{"compound": "Al(C2H5)2(dmap) adsorbed on Al/Cu-terminated η2-CuAl(001) (axes b < c < a)", "system": "dmap: 1-dimethylamino-2-propoxide", "method": "rev-vdW-DF2", "change in zero-point vibrational energy (ZPVE) upon adsorption [eV]": 0.01, "net charge of the adsorbed species by Bader analysis [e]": -0.49, "ΔΦ_ads at an area of 1.48 nm² per adsorbate [eV]": -0.93, "maximum harmonic vibrational wavenumber of the adsorbate [cm⁻¹]": 3034}
{"compound": "Al(iPr-amd)(CH3)2/Ni2Al3(10-11) (Al-terminated)", "system": "iPr-amd: N,N'-diisopropylacetamidinate", "method": "rev-vdW-DF2", "remark": "some starts fell apart, so it may be short-lived", "change in zero-point vibrational energy (ZPVE) upon adsorption [eV]": -0.01, "net charge of the adsorbed species by Bader analysis [e]": -1.74, "ΔΦ_ads at an area of 1.93 nm² per adsorbate [eV]": -0.34, "maximum harmonic vibrational wavenumber of the adsorbate [cm⁻¹]": 3025}